Calculated properties

compound  symmetry  method  energy of formation [eV/atom]  measured
Hf₅Sb₄Sc₃  Amm2  r2SCAN+rVV10  -0.7  -
ScSn₂Sr₂  Cmmm  r2SCAN  -0.7  -
Ag2GeS3  Cmc21  r2SCAN  -0.3  formation enthalpy -198 kJ/mol, or -0.342 eV/atom (298 K, EMF)
C₂La₂Te  C2/m  r2SCAN+rVV10  -1.0  -
F₈PbSi  C2/m  HSE06+D3  -2.5  -
uranyl chloride (UO₂Cl₂)  Pnma  r2SCAN  -2.6  formation enthalpy -1243.6 kJ/mol (single crystal, 298.15 K, solution calorimetry)
tungsten digermanide (WGe₂)  I4/mmm  r2SCAN+rVV10  0.1  -
AlB2  P6/mmm  r2SCAN  0.0  formation enthalpy -67 kJ/mol (hexagonal)
Y2NiGa  Amm2  r2SCAN  -0.5  -
Cu3I2Br  Imm2  r2SCAN  -0.2  -
Ni3Si5As  Imm2  r2SCAN  -0.2  -
AlB₄Ta  P6/mmm  r2SCAN  -0.4  -